1. o-HfO<sub>2</sub> in Pca2<sub>1</sub>, No. 29, point defect W<sub>Hf</sub>, charge +1, spin 1/2, about C1 symmetry, nucleus: Hf with 7 O at 2.03 to 2.26 Å, 3.48 Å from the atom with the most spin: r²SCAN on HSE06 geometries (remark: hardly checked against measurements for such a metal; the electron may be partly the host's own; the isotropic part lacks core polarization) isotropic ¹⁷⁷Hf hyperfine coupling a 8.83 MHz, axial ¹⁷⁷Hf hyperfine coupling b (A∥ = a + 2b) 0.36 MHz
2. hafnon (HfSiO<sub>4</sub>), (H<sub>i</sub> + La<sub>Hf</sub>) complex, charge +1, spin 1/2, about C1 symmetry, nucleus: Hf with 8 O at 2.03 to 2.30 Å, 2.08 Å from the atom with the most spin: DD-PBE0 on HSE06 geometries (remark: the defect's images may have set the spin's place; the isotropic part lacks core polarization) isotropic ¹⁷⁷Hf hyperfine coupling a -18.2 MHz, axial ¹⁷⁷Hf hyperfine coupling b (A∥ = a + 2b) -0.62 MHz
3. HfZrO4 in Pc, Sc on Hf's site next to W on Hf's site, polar orthorhombic phase, Hf and Zr in alternate (001) planes, charge 0, spin 1/2, about C1 symmetry, nucleus: Hf with 7 O at 2.03 to 2.26 Å, 3.8 Å from the atom with the most spin: DD-PBE0 on HSE06 geometries (remark: hardly checked against measurements for such a metal; the isotropic part lacks core polarization) isotropic ¹⁷⁷Hf hyperfine coupling a 3.04 MHz, axial ¹⁷⁷Hf hyperfine coupling b (A∥ = a + 2b) 0.32 MHz